First-principles data

hybrid DFT (HSE06) run on diamond cubic Si in Fd-3m, B on Si's site next to interstitial Mn, charge +1, spin 5/2, about C3v symmetry, nucleus: Mn with 1 B at 2.21 Å and 9 Si at 2.48 to 2.82 Å, part of the defect and with the most spin (remark: not checked against measurements) finished: quadrupole coupling eQVzz/h of ⁵⁵Mn = -21.4 MHz, field-gradient asymmetry η = 0.00